DFT results

MgRuAs (Pnma), neutral N interstitial defect, 24-atom cell, μi = μi(pure element) by DFT (LDA) (remark: doubtful: it includes the strain energy of another functional's geometry) => defect formation energy 0.35 eV
PtIn₅ (I4/mcm), neutral vacant In site (9-fold site), Pt-rich limit, 24-atom supercell by DFT-HSE06 (remark: doubtful: it includes the strain energy of another functional's geometry) => defect formation energy 0.26 eV
WMo₃Ru₁₂ (P-6m2), neutral W antisite on the Ru site (next to 2 Mo, 8 Ru and 2 W), 48-atom cell, μi = μi(pure element) by r²SCAN-L (remark: doubtful: it includes the strain energy of another functional's geometry) => defect formation energy 0.65 eV
Sc₃InS (Pm-3m), neutral In antisite on the S site, 40-atom cell, μi = μi(pure element) by DFT-HSE06 (remark: doubtful: it includes the strain energy of another functional's geometry) => defect formation energy 6.69 eV
K₃Mn₂O₈ (R-3m), neutral vacant Mn site, 26-atom cell, μi = μi(pure element) by DFT-PBEsol => defect formation energy 13.20 eV
YMnGeO₅ (P-1), neutral Mn antisite on the Ge site, 32-atom cell, μi = μi(pure element) by r²SCAN+rVV10 (remark: doubtful: it includes the strain energy of another functional's geometry) => defect formation energy 0.65 eV
Y₃RhZn₂ (P4/mmm), neutral vacant Y site (14-fold site), 24-atom cell, μi = μi(pure element) by DFT-r2SCAN => defect formation energy 2.33 eV
Ca₂YAu₃ (Cmmm), neutral Au antisite on the Y site, 24-atom cell, μi = μi(pure element) by DFT-r2SCAN => defect formation energy 0.53 eV
Ca4Sb2S (I-42d), neutral Ca vacancy, 28-atom cell, from the pure elements by MACE-MPA-0 (machine-learned potential) => defect formation energy 2.04 eV
CuInAl₄O₈ (F-43m), neutral vacant Al site, 28-atom cell, μi = μi(pure element) by SevenNet-l3i5 (machine-learned potential) => defect formation energy 6.94 eV
BaRh₆Ge₄ (P-6m2), neutral vacant Rh site (5-fold site), 33-atom cell, μi = μi(pure element) by DFT-PBEsol => defect formation energy 1.94 eV
Nb3Mo3CoAl (R3), neutral N interstitial, 32-atom cell, from the pure elements by DFT-PBEsol => defect formation energy -1.04 eV
CaPdGa₁₁ (P-1), neutral vacant Ga site (10-fold site), 26-atom cell, μi = μi(pure element) by r²SCAN+SOC (remark: doubtful: it includes the strain energy of another functional's geometry) => defect formation energy -0.26 eV
In₂GaAl₄P₇ (Cm), neutral vacant Al site (site 4 of 4), 28-atom cell, μi = μi(pure element) by MACE-MPA-0 (machine-learned potential) => defect formation energy 3.51 eV
Sc2SeS (R3m), neutral C interstitial, 52-atom cell, from the pure elements by AM05 (remark: doubtful: it includes the strain energy of another functional's geometry) => defect formation energy 3.05 eV
Zn₈S₃Se₂Te₃ (Pm), neutral vacant Te site (site 3 of 3), 32-atom cell, μi = μi(pure element) by DFT (LDA) (remark: doubtful: it includes the strain energy of another functional's geometry) => defect formation energy 3.05 eV
Zn3PBrI2 (Pm), neutral I vacancy (2-fold site), 28-atom cell, from the pure elements by DFT-r2SCAN => defect formation energy 3.09 eV
YRuZn₄ (F-43m), neutral Y antisite on the Zn site, 24-atom cell, μi = μi(pure element) by DFT-HSE06 (remark: doubtful: it includes the strain energy of another functional's geometry) => defect formation energy 2.01 eV
Sc₆InGa₅ (Immm), neutral Sc antisite on the Ga site (site 2 of 3), 24-atom cell, μi = μi(pure element) by N12 (remark: doubtful: it includes the strain energy of another functional's geometry) => defect formation energy 0.79 eV
Cu₈P (I4/mmm), neutral vacant Cu site (next to 11 Cu and 1 P), P-rich limit, 27-atom supercell by DFT-HSE06 (remark: doubtful: it includes the strain energy of another functional's geometry) => defect formation energy 0.96 eV
Zr₄InGe (P4/mcc), neutral vacant Ge site, 24-atom cell, μi = μi(pure element) by DFT-PBEsol => defect formation energy 3.54 eV
MgFeSn₂O₆ (R3), neutral vacant Sn site (site 1 of 2), 40-atom cell, μi = μi(pure element) by DFT-r2SCAN (remark: doubtful: the reference from which the result counts may be unsound) => defect formation energy 0.37 eV
CoPtNi6 (P-6m2), neutral Co-on-Ni antisite (site 1 of 2), 24-atom cell, from the pure elements by PET-OMat-S (machine-learned potential) => defect formation energy -0.09 eV
ScGeSbTe4 (Cm), neutral Sc vacancy (site 2 of 2), 42-atom cell, from the pure elements by DFT-PBEsol (remark: doubtful) => defect formation energy 3.95 eV